DFT results

- BiCs2RbTe3 (Pnma): HSE calculated energy band gap 1.7 eV
- Li2MgNb4Ru4Ge4 (P-42m): HSE magnetic moment per atom 0.0 μ_B/atom
- Ac2Ge2O7 (P-1): r²SCAN calculated energy band gap 4.1 eV
- As2ClGa2H2I (P3m1): HSEsol magnetic moment per atom 0.0 μ_B/atom
- GeNi2Sc (Fm-3m): r²SCAN density ρ 7.34 g/cm^3, energy above the lowest-energy combination of other phases 120 meV/atom, cohesive energy (E_coh) 4.83 eV per atom, electronic DOS g(E_F) 0.54 per eV per atom
- Ag2STeTl2 (P21/m), pair: S Te: a learned potential minimum ΔE_swap for one atom pair (MLIP energies and geometries, no DFT relaxation) 0.03 eV, E(lowest other ordering) − E(crystal) from an ML potential (ML-relaxed cells without DFT relaxation, smallest cells only unless clearly negative in another) 6 meV/atom
- As4Bi4O11S (Pc): r2SCAN+D4 density ρ 6.99 g/cm^3, energy above the lowest-energy combination of other phases 19 meV/atom
- Lu2Zn5Hf5F36 (P-1): PBE0 magnetic moment per atom 0.0 μ_B/atom
- NaBa2SrTi2Ta2O12 (P-4m2): r²SCAN magnetic moment per atom 0.0 μ_B/atom
- KNbSe2 (P21/m): r2SCAN+rVV10 magnetic moment per atom 0.0 μ_B/atom
- Ac3H4N3Sr2 (I4/mmm): r2SCAN, averaged at 300 K, over all directions ⟨m_h*⟩ 0.79 m₀
- CaYTe2 (P4/mmm): r²SCAN K_0 53 GPa